{"formula": "Sr2F5", "sg": "Ibam", "case": "(121) face", "xc": "r²SCAN+rVV10", "work function φ [eV]": 8.34}
{"formula": "Ho3Ag4Sn4", "sg": "Immm", "xc": "r2SCAN", "ΔEf [eV atom⁻¹]": -0.52}
{"formula": "Co4Ni", "sg": "I4/m", "case": "(120) face", "xc": "r2SCAN", "specific surface energy [J m⁻²]": 2.60}
{"formula": "Zr4GeC2", "sg": "Cmcm", "case": "(023) face", "xc": "r²SCAN+rVV10", "work function φ [eV]": 3.60}